Calculated properties

r²SCAN+rVV10 predicts that tetragonal ordered SnTe0.8Se0.2 (I4/mmm) has a Fermi-level DOS including spin-orbit effects of 0.02 per eV per atom.
r²SCAN predicts that cubic Be13Pr (Fm-3c) has a heat of formation of -0.16 eV atom⁻¹.